## zirconium nitride Zr4N5 [No. 87]
DFT (PBEsol) results
formation energy: -1.74 eV per atom

## intermetallic Fe4Ni5 [No. 139]
r²SCAN+rVV10 results
formation energy: -0.08 eV per atom

## Ba6AlPbSb [P-6]
hybrid DFT (HSE06) results
remark: doubtful: it includes the strain energy of another functional's geometry
formation energy: -0.61 eV per atom

## intermetallic SrAu3Al2 [No. 191]
r²SCAN+SOC results
formation energy: -0.63 eV per atom

## hafnium tantalum vanadium carbide Hf5TaVC3 [No. 156]
hybrid DFT (HSE06) results
remark: doubtful: it includes the strain energy of another functional's geometry
formation energy: -0.54 eV per atom

## magnesium metavanadate (MgV2O6) [No. 12]
DFT (PBEsol) results
formation energy: -2.53 eV per atom
expt.: formation enthalpy -2202 kJ/mol (298 K)

## magnesium beryllium zinc selenide MgBeZn3Se5 [No. 44]
PET-MAD-S 1.6 (machine-learned potential) results
formation energy: -0.98 eV per atom

## vanadium(IV) sulfide (VS2) [No. 42]
r²SCAN+D3(BJ) results
formation energy: -1.10 eV per atom

## Sc2AsSb [No. 74]
hybrid DFT (HSE06) results
remark: doubtful: it includes the strain energy of another functional's geometry
formation energy: -1.33 eV per atom

## nickel copper antimonide Ni5CuSb2 [No. 166], R-3m atomic arrangement with 50% mixed pairs
DFT (PBEsol) results
formation energy: -0.02 eV per atom

## Ag3SO4F [No. 215]
DFT (PBEsol) results
formation energy: -0.88 eV per atom

## MgTiCl6 [P-3]
MS2 results
remark: doubtful: it includes the strain energy of another functional's geometry
formation energy: -1.72 eV per atom